* K2NbO6Ta (space group Fm-3m, #225): DFT (PBE) (remark: doubtful: it includes the strain energy of another functional's geometry) energy relative to the P4mm structure 3.08 meV/atom